DFT results

Formula, Symmetry, Theory, Remark, Formation energy [eV/atom]
Ti3Sb, Pm-3n, PET-OMat-S (machine-learned potential), -, -0.4
TiTaHfSi6, P2, hybrid DFT (HSE06), -, -0.5
GaScO3, C2/m, DFT (PBEsol), -, -2.5
TiTlAu3S4, P-43m, vdW-DF3-opt2, -, -0.5
ZnNaLi2F6, I4/m, DFT (PBEsol), -, -2.2
Al8P7As, R3m, r2SCAN+D4, doubtful: it includes the strain energy of another functional's geometry, -0.7
IrBaH6, R-3m, hybrid DFT (HSE06), -, -0.2
Ge2C3, Imma, PET-OMAD-S (machine-learned potential), -, 0.8
Cu2GaAlSe3S, P1, DFT (PBEsol), -, -0.6
Zn4Cs4As3P, Imm2, DFT (PBEsol), -, -0.4
Ni2VSi2, I4/mmm, r2SCAN+rVV10, -, -0.4
CaFePtSi2, I-4m2, MACE-MPA-0 (machine-learned potential), -, -0.7
Rb2ZnCl4 (rubidium tetrachlorozincate), I4/mmm, DFT (PBEsol), -, -1.6
Ni5Hf, Cmmm, vdW-DF-cx, doubtful: it includes the strain energy of another functional's geometry, -0.3
AuCu2SbSe4, I-42m, PET-OMat-S (machine-learned potential), -, -0.1
HfNbWAl9, Fmm2, PET-OMAD-S (machine-learned potential), -, -0.3